DFT results

According to DD-r2SCAN, Sn on Ga's site next to a vacancy of O in InGaZnO4 [P2/m] (with its cations ordered, in its lowest form at each charge) (remark: not checked against measurements) has an Ω_rel for q = +1 with EF at the valence-band maximum of 4.3 Å³, a relaxation volume of the defect with charge +1, electron chemical potential at the CBM of 7.9 Å³, a change in formation energy per unit tensile biaxial strain in the (001) plane for charge state +1 with the Fermi level at the valence band maximum of 129 meV/% and a dE^f/dε under [100] uniaxial tension, charge state +1, EF = EV of 37 meV/%.
At the transition-state theory on optB88-vdW//r2SCAN+rVV10 level, the reaction Mo(MeCp)(CO)2(NO) → Mo(MeCp)(CO)2* + NO* (Mo(MeCp)(CO)2(NO) = dicarbonyl(methylcyclopentadienyl)(nitrosyl)molybdenum) on clean (111) surface of copper (0.88 nm² cell, gas at 10 Pa) (remark: r2SCAN+rVV10 missed its lab check on sticking probabilities; a structure isn't fully relaxed) shows a log10(k/s⁻¹) from the adsorbed state at 250 °C of 6.9.
According to PBEsol on HSE06 geometries, Ag on Si's site in α-quartz SiO2 [P3221] (charge -2, spin 1/2, about C2 symmetry, nucleus: Si with 4 O at 1.56 to 1.65 Å, 3.16 Å from the atom with the most spin, mean of 2 alike) has a ∫(ρ↑ − ρ↓) dV over the atom's Voronoi cell of 0.005 electrons.
At the ωB97M-V//r2SCAN+rVV10 level, Nb(OEt)5 adsorbed on hydroxylated α-Al2O3(0001), with 15.3 bridging OH per nm² (coverage 0.73 per nm², intact) (remark: not checked against measurements; counts from the monomer, though the vapour can be largely dimers) shows an E_ads (negative for stable adsorption) of -2.06 eV.
According to r²SCAN, interstitial H near the interface of amorphous SiO2 on amorphous InGaZnO4 (model 2) (0.6 Å into the amorphous InGaZnO4 from interface 1, bonded to 1 O at charge +1, bonded to 1 In + 1 Zn at charge -1) (remark: one site in one model; one charge is only metastable; the glass itself may hold the carrier; includes a wider rearrangement of the stack; the same calculation in HSE06 missed its lab check) has a (+1/-1) charge transition level above the a-InGaZnO4 VBM of 2.33 eV.
At the r2SCAN+rVV10 level, the reaction O-H* + HfCpCl3 → O-HfCl3* + CpH (HfCpCl3 = trichloro(cyclopentadienyl)hafnium) on hydroxylated monoclinic ZrO2(-111), with 4.5 bridging OH per nm² (1.33 nm² cell) (remark: this method missed its lab check on barriers; a higher saddle may lie on the way; includes a rearrangement of the surface) shows an activation barrier from the adsorbed state of 1.10 eV.
At the RPBE//rev-vdW-DF2 level, Al(MeCp) adsorbed on Al/Sc-terminated Al3Sc(111) (remark: the same calculation in rev-vdW-DF2 missed its lab check on binding energies) shows a ΔG_ads (harmonic approximation, 200 °C, 10 Pa) of 0.05 eV, a ΔG_ads (harmonic approximation, 300 °C, 10 Pa) of 0.31 eV and a ΔG_ads (harmonic approximation, 400 °C, 10 Pa) of 0.56 eV.
According to B2GP-PLYP-D3(BJ)//ωB97X-D3(BJ), the gas-phase dissociation In(EtCp)Me → In(EtCp) + CH3 (remark: not checked against measurements) has a bond strength (BDE, 0 K) of 0.14 eV.